First-principles data

formula & symmetry & functional & result \\
\hline
Au12AgPd5 & C2/m & r2SCAN meta-GGA & Au–Au nearest-neighbor distance 2.82 Å; shortest Pd–Au bond length 2.85 Å; shortest Ag–Au bond length 2.86 Å \\
Zn2Zr2Mg & Cmmm & r2SCAN meta-GGA & Zn–Zn nearest-neighbor distance 2.51 Å; shortest Mg–Zn bond length 2.76 Å; shortest Zr–Zn bond length 2.86 Å \\
Cs2CrO4 (cesium chromate) & Pnma & r2SCAN meta-GGA & shortest Cr–O bond length 1.64 Å; shortest Cs–O bond length 3.00 Å \\
NaLi2AcBi2 & P-3m1 & r2SCAN+rVV10 & shortest Li–Bi bond length 2.91 Å; shortest Na–Li bond length 3.04 Å; shortest Ac–Bi bond length 3.47 Å \\
Sn3Rh9Ho3Si2 & P-62m & r2SCAN meta-GGA & shortest Rh–Si bond length 2.39 Å; shortest Rh–Sn bond length 2.70 Å; shortest Ho–Rh bond length 2.86 Å \\
Bi10Ca2O17 & Cm & r2SCAN+rVV10 & shortest Bi–O bond length 2.00 Å; shortest Ca–O bond length 2.35 Å \\
KTlGeSe3 & C2/m & r2SCAN+rVV10 & shortest Ge–Se bond length 2.31 Å; shortest Tl–Se bond length 3.06 Å; shortest K–Se bond length 3.35 Å \\
UKSe3S & P2_1/m & r2SCAN+rVV10 & shortest Se–S bond length 2.23 Å; shortest U–Se bond length 2.61 Å; shortest K–Se bond length 3.27 Å \\
Zn4Au3 & Immm & r2SCAN meta-GGA & shortest Au–Zn bond length 2.70 Å \\
RuLiRb2Br6 & C2/m & r2SCAN+rVV10 & shortest Ru–Br bond length 2.52 Å; shortest Li–Br bond length 2.66 Å; shortest Rb–Br bond length 3.56 Å \\
TiNpK2O6 & Fm-3m & r2SCAN meta-GGA & shortest Ti–O bond length 1.98 Å; shortest Np–O bond length 2.07 Å; shortest K–O bond length 2.86 Å \\
WMnCa2N4 & Pmn2_1 & r2SCAN meta-GGA & shortest W–N bond length 1.85 Å; shortest Mn–N bond length 2.04 Å; shortest Ca–N bond length 2.29 Å \\